Simulation summary

We ran collision theory for hard spheres 5 Å across on the gas-phase insertion pathway from Al(CH₃)₂Cl + GeH₂ to Al(GeH₂Cl)(CH₃)₂ (remark: not checked against measurements; no saddle was found, and the real rate may be far lower; may be far slower at low pressure) and found that its log10 of an upper bound on the rate constant in cm³ molecule⁻¹ s⁻¹ (100 °C, high-pressure limit) is -9.5, its log10 of an upper bound on the rate constant in cm³ molecule⁻¹ s⁻¹ (200 °C, high-pressure limit) is -9.4, its log10 of an upper bound on the rate constant in cm³ molecule⁻¹ s⁻¹ (300 °C, high-pressure limit) is -9.4 and its log10 of an upper bound on the rate constant in cm³ molecule⁻¹ s⁻¹ (400 °C, high-pressure limit) is -9.3.

We ran collision-limit rate theory on ωB97M-V//ωB97X-D3(BJ) on the gas-phase ligand exchange TiHBr3 + AlH3 → TiH2Br2 + AlH2Br (remark: not checked against measurements; no saddle was found, and the real rate may be far lower; the pair may be trapped as a complex) and found that its log10 of an upper bound on the rate constant in cm³ molecule⁻¹ s⁻¹ (100 °C, high-pressure limit) is -12.1, its log10 of an upper bound on the rate constant in cm³ molecule⁻¹ s⁻¹ (200 °C, high-pressure limit) is -11.2, its log10 of an upper bound on the rate constant in cm³ molecule⁻¹ s⁻¹ (300 °C, high-pressure limit) is -10.6 and its log10 of an upper bound on the rate constant in cm³ molecule⁻¹ s⁻¹ (400 °C, high-pressure limit) is -10.1.